DFT results

Cs2 Sn1 Te4 Zn2 in C2/m, No. 12 / MS0 / formation energy: -0.7 eV/atom